Computed values

- marcasite iron ditelluride in Pnnm, no. 58, Pd incorporated on the Fe sublattice: the study of a defect (r²SCAN, against HSE06's band edges) E_form (mid-gap Fermi level, growth conditions favoring the defect) 0.78 eV
- Mg2CdSeS2 in Cmc21, Li on Mg's site: the study of a defect (r²SCAN+rVV10, against HSE06's band edges, with one trapped carrier's self-interaction removed) E_form (mid-gap Fermi level, growth conditions favoring the defect) 0.22 eV
- Al4O7Sn in Pmn21, no. 31, Tl incorporated on the Sn sublattice: the study of a defect (r²SCAN, against HSE06's band edges) E_form (mid-gap Fermi level, growth conditions favoring the defect) 0.48 eV
- BiC3CoO3 in I41/amd, no. 141, Pd incorporated on the Co sublattice: the study of a defect (r²SCAN+rVV10, against HSE06's band edges) E_form (mid-gap Fermi level, growth conditions favoring the defect) 2.70 eV
- Al2CO in R-3m, Pd on Al's site: the study of a defect (r²SCAN, against HSE06's band edges) E_form (mid-gap Fermi level, growth conditions favoring the defect) 3.70 eV, defect formation energy E_f (most stable site, EF at mid-gap, growth conditions favoring the defect) 3.70 eV
- tungstenite (tungsten(IV) sulfide) in P63/mmc, no. 194, As incorporated on the S sublattice: the study of a defect (r²SCAN+rVV10, against HSE06's band edges) E_form (mid-gap Fermi level, growth conditions favoring the defect) 0.21 eV
- ScSe2 in C2/m, no. 12, Co interstitial: the study of a defect (r²SCAN, against HSE06's band edges) E_form (mid-gap Fermi level, growth conditions favoring the defect) 1.00 eV, interstitial E_f at EF = Eg/2 (elemental chemical potential) -0.01 eV
- Be4CdTe5 in I-4m2, no. 119, O incorporated on the Te sublattice: the study of a defect (r²SCAN+rVV10, against HSE06's band edges) E_form (mid-gap Fermi level, growth conditions favoring the defect) 2.24 eV, defect formation energy E_f (most stable site, EF at mid-gap, growth conditions favoring the defect) 2.24 eV
- ZnIn2SnSb4 in I-42m, interstitial S: the study of a defect (r²SCAN, against HSE06's band edges) E_form (mid-gap Fermi level, growth conditions favoring the defect) 2.26 eV, interstitial E_f at EF = Eg/2 (elemental chemical potential) 0.70 eV
- realgar (As4S4) in P21/c, C on S's site: the study of a defect (r²SCAN+rVV10, against HSE06's band edges) E_form (mid-gap Fermi level, growth conditions favoring the defect) 2.94 eV
- MgHg2Cd2Te5 in I-4m2, interstitial Cl: the study of a defect (r²SCAN+rVV10, against HSE06's band edges) E_form (mid-gap Fermi level, growth conditions favoring the defect) 1.77 eV, interstitial E_f at EF = Eg/2 (elemental chemical potential) -0.59 eV
- tritin tetraoxide in P21/c, no. 14, W incorporated on the Sn sublattice: the study of a defect (r²SCAN+rVV10, against HSE06's band edges) E_form (mid-gap Fermi level, growth conditions favoring the defect) 0.60 eV
- AgTe2Y in P-421m, no. 113, Te vacancy: the study of a defect (r²SCAN+rVV10, against HSE06's band edges) E_form (mid-gap Fermi level, growth conditions favoring the defect) 2.78 eV
- Ge2As2Se5 in P-3m1, Ag on Ge's site: the study of a defect (r²SCAN+rVV10, against HSE06's band edges) E_form (mid-gap Fermi level, growth conditions favoring the defect) -0.82 eV, defect formation energy E_f (most stable site, EF at mid-gap, growth conditions favoring the defect) -0.82 eV
- bismuth sulphide in Pnma, no. 62, interstitial S: the study of a defect (r²SCAN+rVV10, against HSE06's band edges) E_form (mid-gap Fermi level, growth conditions favoring the defect) 0.99 eV, interstitial E_f at EF = Eg/2 (elemental chemical potential) 0.99 eV
- X2-scandium monosilicate, Cl interstitial: the study of a defect (r²SCAN, against HSE06's band edges) E_form (mid-gap Fermi level, growth conditions favoring the defect) 2.84 eV, interstitial E_f at EF = Eg/2 (elemental chemical potential) 1.64 eV
- ordered GeSe0.25S0.75 in P-1, no. 2, In incorporated on the Ge sublattice: the study of a defect (r²SCAN+rVV10, against HSE06's band edges) E_form (mid-gap Fermi level, growth conditions favoring the defect) 0.66 eV
- Sr9Sn3O2 in P-3m1, interstitial Cu: the study of a defect (r²SCAN, against HSE06's band edges) E_form (mid-gap Fermi level, growth conditions favoring the defect) 1.14 eV, interstitial E_f at EF = Eg/2 (elemental chemical potential) 0.99 eV
- beta′-Mg9Si5, interstitial Mg: the study of a defect (r²SCAN, against HSE06's band edges) E_form (mid-gap Fermi level, growth conditions favoring the defect) 2.33 eV, interstitial E_f at EF = Eg/2 (elemental chemical potential) 2.03 eV
- diamond-cubic Ge in Fd-3m, Fe on Ge's site: the study of a defect (r²SCAN, against HSE06's band edges) E_form (mid-gap Fermi level, growth conditions favoring the defect) 1.95 eV
- hexagonal gallium mononitride, Al interstitial: the study of a defect (r²SCAN, against HSE06's band edges) E_form (mid-gap Fermi level, growth conditions favoring the defect) 5.53 eV, interstitial E_f at EF = Eg/2 (elemental chemical potential) 3.57 eV
- HfO4Sr2 in P42/ncm, no. 138, Na incorporated on the Sr sublattice: the study of a defect (r²SCAN, against HSE06's band edges, with one trapped carrier's self-interaction removed) E_form (mid-gap Fermi level, growth conditions favoring the defect) -0.09 eV
- magnesium zirconium trioxide in R3c, no. 161, Kr interstitial: the study of a defect (r²SCAN, against HSE06's band edges) E_form (mid-gap Fermi level, growth conditions favoring the defect) 8.49 eV, interstitial E_f at EF = Eg/2 (elemental chemical potential) 8.49 eV
- Mg3HgTe4 in P-43m, As on Te's site: the study of a defect (r²SCAN+rVV10, against HSE06's band edges, with one trapped carrier's self-interaction removed) E_form (mid-gap Fermi level, growth conditions favoring the defect) 1.07 eV
- chalcopyrite-type zinc tin diphosphide, Zn vacancy: the study of a defect (r²SCAN, against HSE06's band edges) E_form (mid-gap Fermi level, growth conditions favoring the defect) 1.80 eV
- CFNSSn in Pnma, no. 62, Li interstitial: the study of a defect (r²SCAN+rVV10, against HSE06's band edges, with one trapped carrier's self-interaction removed) E_form (mid-gap Fermi level, growth conditions favoring the defect) 1.85 eV, interstitial E_f at EF = Eg/2 (elemental chemical potential) -1.34 eV
- ordered In0.2Ga0.8Sb in R3m, no. 160, Ni incorporated on the In sublattice: the study of a defect (r²SCAN+rVV10, against HSE06's band edges) E_form (mid-gap Fermi level, growth conditions favoring the defect) 1.07 eV
- Cl2GeS in Pnna, no. 52, Ga incorporated on the Ge sublattice: the study of a defect (r²SCAN+rVV10, against HSE06's band edges) E_form (mid-gap Fermi level, growth conditions favoring the defect) 0.59 eV
- zinc-blende cadmium(II) selenide in F-43m, no. 216, Mg interstitial: the study of a defect (r²SCAN, against HSE06's band edges) E_form (mid-gap Fermi level, growth conditions favoring the defect) 0.04 eV, interstitial E_f at EF = Eg/2 (elemental chemical potential) -1.38 eV
- Bi2Se5Sr2 in P-3m1, no. 164, F interstitial: the study of a defect (r²SCAN+rVV10, against HSE06's band edges) E_form (mid-gap Fermi level, growth conditions favoring the defect) 0.48 eV, interstitial E_f at EF = Eg/2 (elemental chemical potential) -3.62 eV
- β-zinc diphosphide in P21/c, no. 14, Sn incorporated on the P sublattice: the study of a defect (r²SCAN, against HSE06's band edges) E_form (mid-gap Fermi level, growth conditions favoring the defect) 1.40 eV
- dizinc titanate in P4322, no. 95, Ti vacancy: the study of a defect (r²SCAN, against HSE06's band edges) E_form (mid-gap Fermi level, growth conditions favoring the defect) 4.54 eV